Calculated properties

r²SCAN run on amorphous InGaZnO4 of low density (4.75 g/cm³), O atom (bonded to 2 Ga and 1 Zn at 1.83 to 2.07 Å), defect-free, quenched sample 6 (remark: such values missed their lab check; a learned potential made the glass) finished: oxygen-17 quadrupolar coupling C_Q = -4.98 MHz, η (EFG) = 0.86